Simulation summary

1. Rh5In4Al (P2/m): r2SCAN meta-GGA formation energy per atom -0.62 eV atom⁻¹
2. DyCoSn (Pnma): r2SCAN meta-GGA formation energy per atom -0.51 eV atom⁻¹
3. TiPdPtAl7 (I4mm): r2SCAN meta-GGA formation energy per atom -0.66 eV atom⁻¹
4. Li2Al7O2N6F (I-4m2): r2SCAN meta-GGA formation energy per atom -2.06 eV atom⁻¹
5. LaLu3Pa4O16 (P-4m2): HSE06 hybrid DFT formation energy per atom -3.83 eV atom⁻¹
6. CsAlTe2 (I4/mcm): HSE06+D3 formation energy per atom -0.94 eV atom⁻¹
7. W2Al3Si (C222_1): r2SCAN meta-GGA formation energy per atom -0.17 eV atom⁻¹
8. La7Nb16N32 (Pm): r2SCAN meta-GGA formation energy per atom -1.33 eV atom⁻¹